Computed values

| compound | symmetry | system | theory | ΔEf [eV atom⁻¹] |
|---|---|---|---|---|
| Cu2ZnIn2S5 | Cm, No. 8 | - | r2SCAN | -0.70 |
| Ag8Pd(BC4N4)7(CN)4 | P1, No. 1 | - | r2SCAN | 0.35 |
| ScPtSi | Pnma | - | r2SCAN+rVV10 | -1.27 |
| BaCu2BiSb | P4/nmm, No. 129 | - | r2SCAN+rVV10 | -0.50 |
| Mg2InSbO6 | R3, No. 146 | - | r2SCAN | -2.25 |
| Hg2CdS3 | Cmc21, No. 36 | - | r2SCAN+rVV10 | -0.39 |
| Tm3Pt5 | Cmcm, No. 63 | - | r2SCAN | -1.33 |
| Hf2Nb2C3 | C2/m, No. 12 | - | PBEsol | -0.81 |
| Sb3AsTe6 | P21/m, No. 11 | - | r2SCANh | -0.06 |
| Ti3AlB4 | P-6m2, No. 187 | - | r2SCAN+rVV10 | -0.95 |
| Ti5Rh6Al | Immm | - | r2SCAN | -0.89 |
| PrAsO3 | P21/m | - | r2SCAN | -2.59 |
| TiTaC | C2/m, No. 12 | - | r2SCAN | -0.69 |
| Mg2In4Sn2As8H | Cm, No. 8 | NSP calculation | r2SCAN | -0.26 |
| LaOS | Cmce, No. 64 | - | HSE06 | -2.78 |
| LaZnSbO | P4/nmm | - | r2SCAN | -1.95 |
| Zr2Nb2Pt | I4/mmm, No. 139 | - | r2SCAN | -0.48 |
| Ca3MgSe4 | P4/mmm, No. 123 | - | r2SCAN+rVV10 | -2.09 |
| As5Se8 | F-43m, No. 216 | - | r2SCAN | -0.04 |
| Tl2SnSe4 | Ama2 | - | r2SCAN | -0.39 |
| Ag2HgSnSe2S2 | C2, No. 5 | - | HSE06+D3 | -0.29 |
| KCuO2 | Cmcm | - | HSE06 | -0.97 |
| Pb8Ti7SnO32 | Fmm2, No. 42 | - | HSE06 | -1.81 |
| wurtzite-derived Mg2SbN3 | - | - | r2SCAN+rVV10 | -0.58 |
| ordered SnTe0.875S0.125 | R3m, No. 160 | - | r2SCAN+rVV10 | -0.29 |
| CaSc2Se4 | P2/m, No. 10 | - | HSEsol | -2.04 |
| Bi5Cu4S10 | C2/m | - | r2SCAN+rVV10 | -0.38 |
| HfSnO4 | Cmmm | - | r2SCAN+rVV10 | -2.88 |
| Ni3O4 | Cmmm, No. 65 | - | r2SCAN | -1.12 |
| CdSnAsP | I212121 | - | HSE06+D3 | -0.13 |
| NiIn2O4 | Imma, No. 74 | - | HSE06 | -1.55 |
| Cu2Al2Se3S | C2, No. 5 | - | HSEsol | -0.85 |